Task: estimate the r2SCAN+rVV10 result for Ba3Nb2O7 (space group Cmmm).
Answer: reflectance (450 nm) 7 %, reflectance (550 nm) 2 %, reflectance (633 nm) 26 % and reflectance (650 nm) 35 %

Q: What does DFT-r2SCAN give for YPd4P2 (space group Pnma)?
A: The resistivity times mean free path along worst axis is 132 ×10⁻¹⁶ Ω m².

Q: What does r2SCAN+U give for CaTi2O4-type ferrosoferric oxide?
A: The distance to the next valence band of its spin is 0.00 eV.

Q: What does DFT-r2SCAN give for Mg2Ag2Ga (space group Cmc2_1)?
A: The states at the Fermi level per eV per atom of its element (Ag 4d) is 0.036, the states at the Fermi level per eV per atom of its element (Ga 4s) is 0.061 and the states at the Fermi level per eV per atom of its element (Ga 4p) is 0.47.

Task: estimate the DFT-r2SCAN result for CrTiVTe4 (space group Cm).
Answer: site moments (Cr) 3.41 μB, site moments (Ti) 0.98 μB and site moments (V) 2.44 μB

Task: estimate the r2SCAN+rVV10 shifted to the HSE06 gap result for C10H14MgN4O8 (space group P-1).
Answer: refractive index at 589 nm (at 39° from b) 1.47, refractive index at 589 nm (at 53° from b) 1.80 and refractive index at 589 nm (at 36° from c) 1.83

Q: What does DFT-r2SCAN give for Ag5Zn6Al (space group Immm)?
A: The calculated band gap is 0.0 eV.

Task: estimate the DFT-r2SCAN result for Sr6NiAg (space group P-31c).
Answer: site moments (Ni) -0.20 μB

Task: estimate the DFT-r2SCAN result for NpB2C (space group R-3m).
Answer: electrons per atom (filled shells, C 2p) 3.1 and band centre from the Fermi level (filled shells, C 2p) -4.99 eV

Q: What does r2SCAN+rVV10 give for C16H14Cl2CuN4S2 (space group P2_1/c)?
A: The electrons per atom (filled shells, Cu 3d) is 9.3, the band centre from the valence band top (filled shells, Cu 3d) is -2.65 eV, the electrons per atom (filled shells, C 2p) is 2.6, the band centre from the valence band top (filled shells, C 2p) is -5.29 eV, the electrons per atom (filled shells, N 2p) is 3.3 and the band centre from the valence band top (filled shells, N 2p) is -4.66 eV.

Q: What does r2SCAN+U give for TiTaO4 (space group Cmmm)?
A: The density is 7.07 g/cm³.

Q: What does r2SCAN+rVV10 give for NaLi2TlI4 (space group I-42m)?
A: The calculated least direct gap with spin-orbit coupling is 3.28 eV.

Q: What does DFT-HSE06 give for C13H12Cl2FeN3O3 (space group P-1)?
A: The calculated least direct gap is 3.32 eV.

Task: estimate the DFT-r2SCAN result for VNi2Al3 (space group P4/mmm).
Answer: shear modulus 86.5 GPa, Young's modulus 216 GPa, Poisson ratio 0.25, density 5.43 g/cm³, hydrostatic bulk modulus 144 GPa and universal anisotropy index 1.2

Q: What does GW (G0W0 from r2SCAN) give for anorpiment (diarsenic trisulfide) (space group P-1)?
A: The calculated least direct gap is 3.23 eV, the quasiparticle weight at valence top is 0.76, the quasiparticle weight at conduction bottom is 0.78, the calculated band gap with spin-orbit coupling is 2.98 eV and the calculated least direct gap with spin-orbit coupling is 3.22 eV.
Experiment gives As2S3 (amorphous) an optical gap of 2.35 eV. Experiment gives As2S3 (phase not stated) a smallest direct gap of 2.9 eV (single crystal, 10 K, strong direct-transition edge, optical absorption).

Q: What does r2SCAN shifted to the HSE06 gap give for aluminium monosulfide (AlS) (space group Imm2)?
A: The refractive index at long wavelengths is 2.29, the electronic permittivity is 5.25, the refractive index at 589 nm is 2.43, the birefringence at long wavelengths is 0.021, the birefringence at 589 nm is 0.038 and the onset of direct absorption at 1 per μm is 3.07 eV.